| crystal | space group | theory | remark | result |
|---|---|---|---|---|
| SrCa5O6 | C2/m | PBEsol | - | average electronic part of the relative permittivity 3.864; n_avg (long-wavelength limit, mean over directions) 1.966 |
| TiSnO4 | I41md | PBEsol | - | average electronic part of the relative permittivity 5.991; n_avg (long-wavelength limit, mean over directions) 2.448; optical anisotropy Δn (n_e − n_o) 0.175 |
| YTl2BiSe4 | P2/m | HLE16 | - | average electronic part of the relative permittivity 8.316; n_avg (long-wavelength limit, mean over directions) 2.884 |
| Rb2CaMgAs2 | P-4m2 | PBEsol | doubtful | average electronic part of the relative permittivity 6.562; n_avg (long-wavelength limit, mean over directions) 2.562 |
| Y3Sc2InN6 | C2/m | r²SCAN | doubtful | average electronic part of the relative permittivity 8.668; n_avg (long-wavelength limit, mean over directions) 2.944 |
| Ra2SrCaBr8 | C2/m | SG4 | - | average electronic part of the relative permittivity 3.355; n_avg (long-wavelength limit, mean over directions) 1.832 |
| MgInBr2Cl | P4/mmm | GAM | - | average electronic part of the relative permittivity 4.022; n_avg (long-wavelength limit, mean over directions) 2.006; optical anisotropy Δn (n_e − n_o) 0.014 |
| SrPtAs2O8 | C2/m | r2SCAN+D3(BJ)-ATM | - | average electronic part of the relative permittivity 3.834; n_avg (long-wavelength limit, mean over directions) 1.958 |
| Cd2Mg2STe3 | Pmm2 | PBEsol | doubtful | average electronic part of the relative permittivity 6.694; orientation-averaged phonon thermal conductivity at room temperature 3.737 W m⁻¹ K⁻¹; average κ_L at room temperature (isotopically pure) 3.799 W m⁻¹ K⁻¹; n_avg (long-wavelength limit, mean over directions) 2.587 |
| KAgZn3O4 | Cm | r2SCAN+D4 | doubtful | average electronic part of the relative permittivity 4.650; n_avg (long-wavelength limit, mean over directions) 2.156 |
| BaSr2La3N3O3 | Cm | SOGGA11 | - | average electronic part of the relative permittivity 6.141; n_avg (long-wavelength limit, mean over directions) 2.478 |
| BeAg2SnS4 | I-4 | PBEsol | doubtful | average electronic part of the relative permittivity 8.404; n_avg (long-wavelength limit, mean over directions) 2.899 |
| YSc4InN6 | P3m1 | PBEsol | doubtful | average electronic part of the relative permittivity 10.92; orientation-averaged phonon thermal conductivity at room temperature 10.48 W m⁻¹ K⁻¹; κ_lat ⊥ c at room temperature 12.31 W m⁻¹ K⁻¹; lattice thermal conductivity in the c direction at room temperature 6.833 W m⁻¹ K⁻¹; average κ_L at room temperature (isotopically pure) 10.49 W m⁻¹ K⁻¹; n_avg (long-wavelength limit, mean over directions) 3.304 |
| Ba2Bi2S5 | C2/m | PBEsol | - | average electronic part of the relative permittivity 9.812; n_avg (long-wavelength limit, mean over directions) 3.132 |
| SrCa3Te4 | Cmmm | r2SCAN+D3(BJ)-ATM | - | average electronic part of the relative permittivity 5.795; n_avg (long-wavelength limit, mean over directions) 2.407 |
| Sr4CaO5 | I4/m | r2SCAN+D3(BJ) | - | average electronic part of the relative permittivity 3.529; n_avg (long-wavelength limit, mean over directions) 1.879; optical anisotropy Δn (n_e − n_o) -0.001 |